DFT results

Task: estimate the RPBE result for C at a vacancy of Au near Au on Al's site in AuAl2 in Fm-3m (remark: not checked against measurements).
Answer: formation energy relative to that of C on Al's site -1.83 eV